Compound  Space group  System  Theory  Remark  Result
Sn2S3Se  No. 46  (001) plane strained biaxially by -2%  LDA  -  strain energy per atom 5.836 meV/atom; mean in-plane normal stress in the tension-positive convention -2.071 GPa
Cs2PtF4Cl2  I4/mmm  -1% uniaxial strain along [001]  PBEsol  -  calculated bandgap 2.00 eV
Al3NPAs  No. 156  at a pressure of 8 GPa  r2SCAN  -  minimum optical phonon frequency ω_min at the Γ point (imaginary modes negative) 75.52 1/cm
calcium cadmium zinc selenide Ca2CdZn3Se6  No. 156  -  TASK  -  electron effective mass 0.23 mₑ
nickel indium germanide Ni3In2Ge  No. 191  -  r2SCAN  -  D(E) averaged from about 0.2 eV below to about 0.2 eV above EF 0.538 states/eV per atom
InGa3P2As2  No. 6  -  r2SCAN  -  formation energy -0.42 eV per atom
AlB2-type zirconium boride  No. 191  applied [0001]–[1-100] shear of +4.5%  r2SCAN  without LO-TO splitting  highest phonon wavenumber at q = 0 (without LO–TO splitting) 775 1/cm
Ni2CuSi  I4/mmm  -  r2SCAN  -  formation energy -0.34 eV per atom
MgHgS2  P3m1  +0.75% uniaxial strain along [1-100]  DD-RSH-CAM  -  calculated smallest direct gap 2.019 eV
Y3Cu2PdIn3 intermetallic  No. 189  -  LDA  -  V/N 19.9 Å³/atom
francium lutetium silver bromide Fr2LuAgBr6  No. 225  -0.75% [110] uniaxial strain  PBEsol  -  V/N 33.6 Å³/atom
Si2Sb2Te5Se  No. 1  -  r2SCAN+D3(BJ)  -  reciprocal of the direction-averaged inverse hole effective mass 0.674 mₑ; frequency of the highest optical mode at Γ in the computed cell 506.6 1/cm; ΔE_mix vs. R-3 SiSbTe3 and R-3 SiSbSe3 3.364 meV/atom
strontium calcium gallium arsenide Sr3Ca3Ga4As8  No. 5  -  PET-MAD-S 1.6 (machine-learned potential)  -  formation energy -1.04 eV per atom
Pd9Al2Sn intermetallic  No. 164  -  LDA  doubtful: it includes the strain energy of another functional's geometry  ΔE_mix vs. Pm-3m Pd3Sn and Pm-3m Pd3Al 11.28 meV/atom
LiYPtSn intermetallic  No. 216  -  PET-OMat-S+D3(BJ) (machine-learned potential)  -  longitudinal wave speed cL in a polycrystal 4.449 km s⁻¹; isotropic aggregate VS 2.534 km s⁻¹; Debye temperature derived from elastic moduli 318.3 K
Ir2RhTe3S6  C2/m  -  PBEsol  -  D(E) averaged from about 0.4 eV below to about 0.4 eV above EF 0.313 states/eV per atom; G_Hill 11.32 GPa; modulus of elasticity (Hill average) 32.77 GPa; frequency of the highest optical mode at Γ in the computed cell 383.9 1/cm; Poisson's ratio νH in the Hill approximation 0.447; longitudinal wave speed cL in a polycrystal 4.098 km s⁻¹